crystal; case; functional; remark; result
stack of two identically oriented BN monolayers gliding from the Ab Bc to the Ab Ca arrangement; strain: +1% biaxial, stacking order: bottom → top, anions: uppercase; r2SCAN+rVV10; not checked against measurements; "lattice parameter fixed to that of the isolated monolayer at the same strain 2.523 angstrom; electrostatic potential step change (top − bottom, in vacuum) -242.0 mV; reversible 2D polarisation P⊥ (half the absolute change in perpendicular dipole moment per unit area) 1.071 pC/m; Eb 19.49 meV Å⁻²; sliding activation barrier Ea 4.72 meV per unit cell; activation energy per unit area for layer sliding 0.856 meV Å⁻²"
5-layer stack of MoS2 in AbA BcB CbC BcB CaC stacking; stacking notation starts at the bottom, capitals mark anions; optB86b-vdW; not checked against measurements; "a (fixed at the monolayer value) 3.161 angstrom; interlayer binding energy Eb per interface 25.28 meV Å⁻²; dipole potential step (upper vacuum relative to lower vacuum) -118.3 mV; out-of-plane polarization P_2D (positive upward) -1.047 pC/m"